Simulation summary

We ran r2SCAN meta-GGA on ordered Sn₀.₂Ge₀.₆Si₀.₂ in Imm2, orthorhombic and found that its DOS near E_F (about ±0.4 eV) is 0.034 states/eV per atom.
When HfPtGa₆ in R3̄m, rhombohedral is calculated with HSE06 hybrid DFT, the DOS near E_F (about ±0.4 eV) is 0.247 states/eV per atom, the isotropic shear modulus μ (Hill approximation) is 48.86 GPa, the isotropic Young's modulus in the Voigt–Reuss–Hill (VRH) scheme is 125.3 GPa, the C11 is 227.0 GPa, the C12 is 65.51 GPa and the C13 is 57.69 GPa.
When Ba₃LaAu₄ in P4/mmm, tetragonal is calculated with HSE06 hybrid DFT, the DOS near E_F (about ±0.4 eV) is 0.653 states/eV per atom.
When a neutral O interstitial in Pt5Zn6 in Immm (33-atom cell) is calculated with GAM, the DOS near E_F (about ±0.4 eV) is 0.257 states/eV per atom.
When a neutral missing platinum atom (v_{Pt}) in ZrPtSe₂Te₂ in P3̄m1, trigonal (24-atom host supercell) is calculated with DFT-LDA, the DOS near E_F (about ±0.4 eV) is 0.404 states/eV per atom.
When RbO₈ in P4/mmm, tetragonal is calculated with DFT-LDA, the DOS near E_F (about ±0.4 eV) is 0.348 states/eV per atom.
We ran r2SCAN meta-GGA on a neutral cobalt antisite on the aluminum site (Co_{Al}) in TiCoNi₂Al₄ in P4/mmm, tetragonal (32-atom host supercell) and found that its DOS near E_F (about ±0.4 eV) is 0.558 states/eV per atom.
When an iridium substitutional on cobalt (Ir_{Co}) in MoRu₁₀Co in R3̄, rhombohedral (1 of 4 replaced) is calculated with r2SCAN meta-GGA, the DOS near E_F (about ±0.4 eV) is 1.053 states/eV per atom.
We ran DFT (PBEsol) on YLu₇C₃N in Cm, monoclinic and found that its DOS near E_F (about ±0.4 eV) is 0.663 states/eV per atom and its enthalpy of mixing ΔH_mix from the R3̄m end members Y₈C₃N and Lu₈C₃N is 2.121 meV atom⁻¹.
We ran DFT-LDA on an indium substitutional on germanium (In_{Ge}) (site 5 of 8) in Sn₃Ge₈Si₃ in Cm, monoclinic (1 of 16 replaced) and found that its DOS near E_F (about ±0.4 eV) is 0.147 states/eV per atom.
We ran HSE06 hybrid DFT on YScPt₄Al₂ in P6̄m2, hexagonal and found that its DOS near E_F (about ±0.4 eV) is 0.419 states/eV per atom.
When a neutral missing rhodium atom (v_{Rh}) in Ti₂RhCo₅ in I4/mmm, tetragonal (32-atom host supercell) is calculated with DFT (PBEsol), the DOS near E_F (about ±0.4 eV) is 1.265 states/eV per atom, the spin polarization near E_F is -36.08 %, the net spin magnetic moment per cell is 15.42 μB and the maximum local spin moment is 0.996 μB.